compound & symmetry & case & theory & remark & Schottky disorder energy per formula unit, well-separated vacancies [eV] & antisite pair formation energy (non-interacting defects) [eV] & Ti Frenkel pair formation energy for well-separated defects [eV] & Si Frenkel pair formation energy for well-separated defects [eV] \\
\hline
TiSi2 (titanium disilicide) & Fddd & lattice parameters ordered a < b < c & DFT (PBEsol) & not checked against measurements & 7.99 & 5.35 & 6.62 & 5.20 \\